At the r2SCAN+rVV10 level, CF3COOH adsorbed on α-cristobalite SiO2(101) with 2.4 OSiMe3 and 2.4 OH per nm² (coverage 0.61 per nm², intact) (remark: distant slab atoms move, so it may depend on the cell's size; one of several forms of this termination; at best metastable, as a reacted form is lower in r2SCAN+rVV10) shows a surface distortion energy of 0.21 eV, an adsorbate contribution to the deformation energy of 0.06 eV, an interaction energy of the strained adsorbate and surface in the distortion/interaction analysis of -1.15 eV and a non-local dispersion part of the adsorption energy of -0.33 eV. At the r2SCAN+rVV10 level, SiH2(NHtBu)2 adsorbed on amorphous Al2O3 with 7.2 OH per nm² (coverage 0.45 per nm², intact) (remark: one small patch, and a learned potential made the glass; the surface is metastable, as it has a lower form) shows a surface distortion energy of 0.16 eV, an adsorbate contribution to the deformation energy of 0.24 eV, an interaction energy of the strained adsorbate and surface in the distortion/interaction analysis of -1.66 eV and a non-local dispersion part of the adsorption energy of -0.49 eV. At the r2SCAN+rVV10 level, SiH(NMe2)3 adsorbed on bare Co(0001) (coverage 1.19 per nm², intact) (remark: at best metastable, as a reacted form is lower in r2SCAN+rVV10) shows a surface distortion energy of 0.06 eV, an adsorbate contribution to the deformation energy of 0.29 eV, an interaction energy of the strained adsorbate and surface in the distortion/interaction analysis of -1.67 eV and a non-local dispersion part of the adsorption energy of -0.80 eV. According to r2SCAN+rVV10, atomic oxygen adsorbed on the clean (111) facet of Au (coverage 0.86 per nm²) (remark: the real surface's reconstruction is left out) has a surface distortion energy of 0.29 eV, an interaction energy of the strained adsorbate and surface in the distortion/interaction analysis of -3.43 eV, a non-local dispersion part of the adsorption energy of -0.14 eV, a change in zero-point energy upon adsorption of 0.06 eV and a highest-frequency harmonic mode of the adsorbate of 353 cm⁻¹. According to r2SCAN+rVV10, Ti(OMe)4 adsorbed on fluorinated monoclinic HfO2(-111), with 18.3 F per nm² (coverage 0.76 per nm², intact) (remark: the surface is metastable, as it has a lower form; a bond of the surface opens) has a surface distortion energy of 2.52 eV, an adsorbate contribution to the deformation energy of 1.35 eV, an interaction energy of the strained adsorbate and surface in the distortion/interaction analysis of -6.31 eV and a non-local dispersion part of the adsorption energy of -0.60 eV. According to r2SCAN+rVV10, 3-hexyne adsorbed on Si(100)-(2×1), with one OH and one H on each dimer, and every OH on the same side of the row (coverage 0.85 per nm², intact) (remark: at best metastable, as a reacted form is lower in r2SCAN+rVV10) has a surface distortion energy of 0.22 eV, an adsorbate contribution to the deformation energy of 0.00 eV, an interaction energy of the strained adsorbate and surface in the distortion/interaction analysis of -0.84 eV and a non-local dispersion part of the adsorption energy of -0.29 eV. At the r2SCAN+rVV10 level, H2O on β-Si3N4(0001) with 6.0 H atoms bonded to surface Si and 6.0 NH groups per nm² (coverage 0.67 per nm², intact) shows a surface distortion energy of 0.17 eV, an adsorbate contribution to the deformation energy of 0.01 eV, an interaction energy of the strained adsorbate and surface in the distortion/interaction analysis of -0.58 eV, a non-local dispersion part of the adsorption energy of -0.12 eV, a change in zero-point energy upon adsorption of 0.08 eV and a highest-frequency harmonic mode of the adsorbate of 3852 cm⁻¹. According to r2SCAN+rVV10, NMe3 adsorbed on Ir(111), with a quarter layer of O in fcc hollows (2×2) (coverage 0.98 per nm², intact) has a surface distortion energy of 0.26 eV, an adsorbate contribution to the deformation energy of 0.12 eV, an interaction energy of the strained adsorbate and surface in the distortion/interaction analysis of -2.04 eV and a non-local dispersion part of the adsorption energy of -0.56 eV.